First-principles data

According to r2SCAN+rVV10, RbYSnTe3 (P21/m, No. 11) has an electric field gradient V_zz at Sn of -8.66 ×10²¹ V/m² and a η_Q(Sn) of 0.42.
According to DFT (r2SCAN), TlYMo2O8 (P-3m1, No. 164) has an electric field gradient V_zz at Tl of -10.6 ×10²¹ V/m², a η_Q(Tl) of 0.00, an electric field gradient V_zz at Y of -4.07 ×10²¹ V/m², a η_Q(Y) of 0.00, an electric field gradient V_zz at Mo of 0.97 ×10²¹ V/m² and a η_Q(Mo) of 0.00.
According to r2SCAN+rVV10, Ca4AsBr5 (C2/m, No. 12) has an electric field gradient V_zz at As of 1.12 ×10²¹ V/m², a η_Q(As) of 0.68, an unsigned quadrupole coupling constant (QCC) of As of 8.46 MHz and a highest-frequency As NQR line of 4.55 MHz.
At the DFT (r2SCAN) level, YAgF4 (P4/mmm, No. 123) shows an electric field gradient V_zz at Ag of -3.67 ×10²¹ V/m², a η_Q(Ag) of 0.00, an electric field gradient V_zz at Y of 2.92 ×10²¹ V/m², a η_Q(Y) of 0.00, an electric field gradient V_zz at F of -1.99 ×10²¹ V/m² and a η_Q(F) of 0.51.
According to DFT (r2SCAN), CaMg10Ag2 (Fmmm, No. 69) has an electric field gradient V_zz at Ca of 0.30 ×10²¹ V/m², a η_Q(Ca) of 0.20, an unsigned quadrupole coupling constant (QCC) of Ca of 0.295 MHz, a highest-frequency Ca NQR line of 0.063 MHz, an electric field gradient V_zz at Ag of -4.02 ×10²¹ V/m² and a η_Q(Ag) of 0.32.
At the r2SCAN+rVV10 level, Na2MgHfTe4 (P2/m, No. 10) shows an electric field gradient V_zz at Mg of 0.63 ×10²¹ V/m², a η_Q(Mg) of 0.13, an unsigned quadrupole coupling constant (QCC) of Mg of 3.04 MHz, a highest-frequency Mg NQR line of 0.910 MHz, an electric field gradient V_zz at Hf of -9.04 ×10²¹ V/m² and a η_Q(Hf) of 0.47.
According to DFT (r2SCAN), TlLaCr2O8 (P4/nnc, No. 126) has an electric field gradient V_zz at Tl of 6.55 ×10²¹ V/m², a η_Q(Tl) of 0.00, an electric field gradient V_zz at La of 7.79 ×10²¹ V/m², a η_Q(La) of 0.00, an unsigned quadrupole coupling constant (QCC) of La of 38.8 MHz and a highest-frequency La NQR line of 8.32 MHz.
According to DFT (r2SCAN), SrAg11Zn (C2/m) has an electric field gradient V_zz at Sr of 0.28 ×10²¹ V/m², a η_Q(Sr) of 0.47, an unsigned quadrupole coupling constant (QCC) of Sr of 2.06 MHz, a highest-frequency Sr NQR line of 0.337 MHz, an electric field gradient V_zz at Zn of -4.80 ×10²¹ V/m² and a η_Q(Zn) of 0.30.
At the r2SCAN+rVV10 level, Tl2ScGaCl6 (R-3, No. 148) shows an electric field gradient V_zz at Tl of 4.43 ×10²¹ V/m², a η_Q(Tl) of 0.00, an electric field gradient V_zz at Sc of 0.22 ×10²¹ V/m², a η_Q(Sc) of 0.00, an unsigned quadrupole coupling constant (QCC) of Sc of 1.17 MHz and a highest-frequency Sc NQR line of 0.251 MHz.
At the DFT (r2SCAN) level, Gd2Zr2O7 (Fd-3m) shows an electric field gradient V_zz at Gd of -19.6 ×10²¹ V/m², a η_Q(Gd) of 0.00, an unsigned quadrupole coupling constant (QCC) of Gd of 602 MHz, a highest-frequency Gd NQR line of 301 MHz, an electric field gradient V_zz at Zr of 15.6 ×10²¹ V/m² and a η_Q(Zr) of 0.00.
According to r2SCAN+rVV10, BaSr3S4 (Cmmm) has an electric field gradient V_zz at Ba of 1.51 ×10²¹ V/m², a η_Q(Ba) of 0.83, an unsigned quadrupole coupling constant (QCC) of Ba of 8.63 MHz and a highest-frequency Ba NQR line of 4.79 MHz.
According to DFT (r2SCAN), Bi5Al2O12 (C2/m) has an electric field gradient V_zz at Al of 1.11 ×10²¹ V/m², a η_Q(Al) of 0.92, an unsigned quadrupole coupling constant (QCC) of Al of 3.93 MHz and a highest-frequency Al NQR line of 1.05 MHz.